Simulation summary

Formula, Space group, Case, Functional, Remark, Result, observed
rhombohedral Ag3SbSe3, R3c, -, mTASK, -, computed minimum direct band gap 2.171 eV, -
MgNi2AuN, P4/mmm, -, hybrid DFT (HSE06), -, computed band gap 0.0 eV, -
tetragonal PbGeTe4, I422, -, DFT (LDA), without LO-TO splitting, highest Γ-point phonon frequency 162 cm-1, -
tetragonal Mn3Ti2Y, P4/mmm, at the lattice parameters of YTi2Ru3, mBEEF, doubtful, net magnetic moment μ 1.1 Bohr magnetons per atom, -
triclinic Tl2Au2I3Br5, P1, "(001) biaxial strain, ε = +1.5%", r2SCAN+rVV10, -, computed band gap 0.6 eV, -
cubic AlIrTaLi, F-43m, -, vdW-DF3-opt1, -, volume 14 A^3/atom, -
rhombohedral TaS2, R-3m, uniaxial strain ε = -0.8% along [1-100], r2SCAN+D3(BJ), -, a-axis lattice constant 3.344 angstrom; lattice constant c 18.15 angstrom; crystallographic density D_x 6.914 g/cm³; mean distance to the closest neighbouring atom 2.460 angstrom; smallest first-neighbour distance of sulfur 2.460 angstrom; maximum first-shell S–neighbour separation r_max 2.463 angstrom, unstrained TaS2 (phase not stated): density 6.86 g/cm³
ZnScZr2, P4mm, on the lattice of MgScZr2, AM05, -, density of states within about 0.2 eV of the Fermi energy 1.234 states/eV per atom; Fermi-surface average of v_F 1.948 10⁵ m/s, -
tetragonal AlAg8, I4/mmm, "(110) biaxial strain, ε_∥ = +3%, ε_⊥ = 0", EAM (force field), -, lowest zone-centre optic mode frequency (negative when imaginary) 67.86 cm-1, -
tetragonal Rb2PoBr6, I4/m, -, SG4, without LO-TO splitting, highest Γ-point phonon frequency 175 cm-1, -
orthorhombic PbSnGe4, Imm2, [010]–[100] shear strain: +6.75%, r2SCAN+SOC, -, density of states within about 0.2 eV of the Fermi energy 0.132 states/eV per atom, -
NbFeIr6, P-6m2, -, DFT (r2SCAN), not the ground state, net magnetic moment μ 0.4 Bohr magnetons per atom, -
orthorhombic GaZn2Ti3, Cmmm, -, DFT-PBEsol, -, Θ_D (elastic) 392.8 K, -
Heusler Co2MnSb, Fm-3m, -, revTPSS, -, computed band gap 0.0 eV, -
rhombohedral ScNaS2, R-3m, -, DFT-PBEsol, -, lowest zone-centre optic mode frequency (negative when imaginary) 144.9 cm-1; average lattice thermal conductivity at 300 K 6.328 W/(m·K); 300 K lattice thermal conductivity (LTC) transverse to the c axis 7.872 W/(m·K); c-axis κ_lat at 300 K 3.238 W/(m·K); average lattice thermal conductivity of the isotopically pure crystal at 300 K 6.357 W/(m·K), -
tetragonal Pt4GeSi, P4/mmm, -, DFT-PBEsol, -, elastic constant C33 241.5 GPa; elastic constant C44 57.29 GPa; direction-averaged Drude plasma frequency 7.010 eV; intraband plasma energy for polarisation parallel to the basal plane 5.784 eV; c-axis unscreened plasma energy 8.973 eV; ρ_0λ averaged over transport directions 11.47 10⁻¹⁶ Ω m², -
Sr2BiNbO6, R-3, -, SCAN, -, conduction-band effective mass 0.51 m₀, -
orthorhombic Cu2GeS2Te, Imm2, uniaxial strain ε = +1% along [010], SevenNet-l3i5 (machine-learned potential), without LO-TO splitting, highest Γ-point phonon frequency 316 cm-1, -
fluorite-type SrCl2, Fm-3m, uniaxial strain ε = -1.6% along [110], HSE06+D3, -, lowest zone-centre optic mode frequency (negative when imaginary) 133.5 cm-1, -
monoclinic InLiCs2I4, P2/m, -, DFT (r2SCAN), -, lowest zone-centre optic mode frequency (negative when imaginary) -112.6 cm-1; average high-frequency dielectric constant 3.525; n_∞ (orientational average) 1.878, -
CaNb2O6, C2/m, -, MACE-MPA-0 (machine-learned potential), -, lowest zone-centre optic mode frequency (negative when imaginary) 123.8 cm-1, -
SrCa4CdSe6, C2/m, -, hybrid DFT (HSE06), -, computed band gap 2.9 eV, -
B3NP2, Imm2, -, PET-MAD-S 1.6 (machine-learned potential), -, volume 10 A^3/atom, -
CdZn2In2O6, R3m, -, DFT (r2SCAN), -, volume 13 A^3/atom, -
Cu2AgAl3O6, C2/m, -, DFT (r2SCAN), -, volume 10 A^3/atom, -
tetragonal ZnNi2TiLa, I-4m2, -, r2SCAN+rVV10, -, ΔE_f -0.3 eV atom⁻¹, -
orthorhombic BeRbCl3, Cmc2_1, -, r2SCAN+D3(BJ), -, lowest zone-centre optic mode frequency (negative when imaginary) 53.06 cm-1; average high-frequency dielectric constant 2.537; n_∞ (orientational average) 1.593, -
trigonal Zn3Mg3S2Te4, P3m1, -, DFT-PBEsol, -, harmonic mean of the directional hole effective masses 0.313 m₀; arithmetic mean of the Voigt and Reuss shear moduli 15.99 GPa; E_VRH 43.08 GPa; elastic constant C11 70.40 GPa; elastic constant C12 36.01 GPa, -
cubic WLiCs2F6, Fm-3m, -, r2SCAN+D3(BJ)+SOC, -, ΔE_f -2.6 eV atom⁻¹, -
B2 CoTi, Pm-3m, [001]–[110] shear strain: +6.75%, DFT (LDA), -, net magnetic moment μ 0.0 Bohr magnetons per atom, -
monoclinic Ti4PAsBiSb, P2/m, "(001) biaxial strain, ε = +1.5%", DFT (r2SCAN), -, a-axis lattice constant 6.581 angstrom; length of lattice vector b 3.744 angstrom; lattice constant c 6.701 angstrom; crystallographic density D_x 6.675 g/cm³; mean distance to the closest neighbouring atom 2.560 angstrom; smallest first-neighbour distance of phosphorus 2.401 angstrom, -
tetragonal SnInPt2, P4/mmm, at the lattice parameters of Rh2InSn, DFT-PBEsol, -, basal-plane resistivity scaling figure of merit (ρ_0λ) 10.81 10⁻¹⁶ Ω m²; c-axis resistivity–mean free path product 8.962 10⁻¹⁶ Ω m², -